DFT-PBEsol predicts that a Nb dopant on an In site in cubic InP (F$\bar{4}$3m) (net charge +2 e) (remark: from a small supercell, whose images affect the defect strongly) has an on-site force constant of Nb (in any direction) of 16.3 eV/Å².